bare (001) surface of monoclinic HfO₂, surface Hf atom (bonded to 4 O, and to O of the adsorbate; 0.8 Å below the adsorbate-free surface's top heavy atom) beside intact adsorbed acetylacetone (enol), areal coverage of 0.95 per square nanometer by PBEsol ΔSCF on r2SCAN+rVV10 geometries (remark: its lab check passed, but had no case like this; the surface is metastable, as it has a lower form; its calibration, in a metal, may not carry over; at best metastable, as a reacted form is lower; a bond of the surface opens; less sure for a transition metal in a compound) → binding energy E_b of the hafnium 4f7/2 level with respect to the vacuum level of the surface without adsorbates (calibrated to one measured line) 21.54 eV
clean Si(100)-p(2×2) surface with asymmetric dimers, Hf atom (in C9H24HfN3; bonded to 3 N, and to Si of the surface) of the adsorbed product of the step Hf(NEtMe)4 → Hf(NEtMe)3* + NEtMe*, areal coverage of 0.85 per square nanometer by r2SCAN ΔSCF on r2SCAN+rVV10 geometries (remark: its lab check passed, but had no case like this; its calibration, in a metal, may not carry over; the product may have lower forms; less sure, as electrons probably drifted into a level that the hole pulls down; less sure for a transition metal in a compound) → binding energy E_b of the hafnium 4f7/2 level with respect to the vacuum level of the surface without adsorbates (calibrated to one measured line) 20.87 eV
α-cristobalite SiO₂ (101) with silanol number α_OH = 4.9 nm⁻² (single silanols), Hf atom (in C6H16HfN2; bonded to 2 N, and to 2 O of the surface) of the adsorbed product of the step O-Hf(NEtMe)3* + H → O-Hf(NEtMe)2* + HNEtMe (earlier: Hf(NEtMe)4 binds at O-H and loses NEtMe as HNEtMe), areal coverage of 0.61 per square nanometer by r2SCAN ΔSCF on r2SCAN+rVV10 geometries (remark: its lab check passed, but had no case like this; its calibration, in a metal, may not carry over; the product may have lower forms; about the mean of a spin-split line; less sure for a transition metal in a compound) → binding energy E_b of the hafnium 4f7/2 level with respect to the vacuum level of the surface without adsorbates (calibrated to one measured line) 20.80 eV